First-principles data

We ran r²SCAN+rVV10 shifted to the HSE06 gap on Rb3Au3Cl8 (space group C2/c) and found that its static index of refraction (electronic only) is 2.70, its ion-clamped dielectric constant is 7.30, its refractive index at 589 nm is 1.28, its Δn(λ → ∞) is 1.385, its Δn(589 nm) is 2.015 and its direct absorption edge (α = 1 μm⁻¹) is 0.99 eV.

When PaTaVO6 (space group P-31c) is calculated with r²SCAN+U shifted to the HSE06 gap, the static index of refraction (electronic only) is 2.21, the ion-clamped dielectric constant is 4.88, the refractive index at 589 nm is 2.35, the Δn(λ → ∞) is 0.218, the Δn(589 nm) is 0.234 and the direct absorption edge (α = 1 μm⁻¹) is 2.57 eV.

We ran r²SCAN shifted to the HSE06 gap on AgCu4Pa (space group F-43m, No. 216) and found that its static index of refraction (electronic only) is 5.91, its ion-clamped dielectric constant is 34.9, its refractive index at 589 nm is 4.76, its direct absorption edge (α = 1 μm⁻¹) is 0.80 eV, its calculated E_onset − Eg is 0.20 eV and its direct absorption edge (α = 10 μm⁻¹) is 0.98 eV.

We ran r²SCAN shifted to the HSE06 gap on NpO6Rb2Y (space group Fm-3m, No. 225) and found that its static index of refraction (electronic only) is 2.04, its ion-clamped dielectric constant is 4.16, its refractive index at 589 nm is 2.12, its reciprocal dispersive power is 17, its direct absorption edge (α = 1 μm⁻¹) is 3.87 eV and its calculated E_onset − Eg is 0.82 eV.

We ran r²SCAN+rVV10 shifted to the HSE06 gap on Cu2(NO3)4·5H2O (space group C2/c) and found that its static index of refraction (electronic only) is 1.62, its ion-clamped dielectric constant is 2.61, its refractive index at 589 nm is 1.63, its Δn(λ → ∞) is 0.276, its Δn(589 nm) is 0.293 and its reciprocal dispersive power is 47.

We ran r²SCAN shifted to the HSE06 gap on BLaO12S3 (space group C2/c, No. 15) and found that its static index of refraction (electronic only) is 1.57, its ion-clamped dielectric constant is 2.47, its refractive index at 589 nm is 1.58, its Δn(λ → ∞) is 0.023, its Δn(589 nm) is 0.024 and its reciprocal dispersive power is 88.

When NaPb2CrCl8 (space group P2/m) is calculated with r²SCAN+U+rVV10 shifted to the HSE06 gap, the static index of refraction (electronic only) is 1.98, the ion-clamped dielectric constant is 3.91, the refractive index at 589 nm is 2.06, the Δn(λ → ∞) is 0.009, the Δn(589 nm) is 0.022 and the reciprocal dispersive power is 15.

When CrCsF6Sn (space group Cm, No. 8) is calculated with r²SCAN+U shifted to the HSE06 gap, the static index of refraction (electronic only) is 1.59, the ion-clamped dielectric constant is 2.53, the refractive index at 589 nm is 1.61, the Δn(λ → ∞) is 0.049, the Δn(589 nm) is 0.053 and the reciprocal dispersive power is 44.

When NaNpO6Sr2 (space group P2_1/c, No. 14) is calculated with r²SCAN shifted to the HSE06 gap+SOC, the static index of refraction (electronic only) is 1.95, the ion-clamped dielectric constant is 3.79, the refractive index at 589 nm is 2.01, the Δn(λ → ∞) is 0.020, the Δn(589 nm) is 0.023 and the reciprocal dispersive power is 19.

When Se3Th (space group P2_1/m, No. 11) is calculated with r²SCAN+rVV10 shifted to the HSE06 gap, the static index of refraction (electronic only) is 2.60, the ion-clamped dielectric constant is 6.76, the refractive index at 589 nm is 2.79, the Δn(λ → ∞) is 0.376, the Δn(589 nm) is 0.481 and the direct absorption edge (α = 1 μm⁻¹) is 2.51 eV.

We ran r²SCAN+rVV10 shifted to the HSE06 gap on LiAt·H2O (space group Pmma) and found that its static index of refraction (electronic only) is 1.95, its ion-clamped dielectric constant is 3.79, its refractive index at 589 nm is 2.01, its Δn(λ → ∞) is 0.074, its Δn(589 nm) is 0.080 and its reciprocal dispersive power is 21.

When Eu4H14Mg3 (space group P-62m, No. 189) is calculated with r²SCAN shifted to the HSE06 gap, the static index of refraction (electronic only) is 2.24, the ion-clamped dielectric constant is 5.04, the refractive index at 589 nm is 2.81, the Δn(λ → ∞) is 0.012, the Δn(589 nm) is 0.002 and the direct absorption edge (α = 1 μm⁻¹) is 2.20 eV.